DFT results

Compound; System; Theory; Remark; Quadrupole coupling C_Q of ¹⁷O [MHz]
low-density non-crystalline InGaZnO₄ (mass density 4.75 g/cm³); O atom (bonded to 1 In, 1 Ga and 1 Zn at 1.86 to 2.09 Å), non-defective cell, melt-quench realization 5; r2SCAN with semicore states; "such values missed their lab check; a learned potential made the glass"; 5.49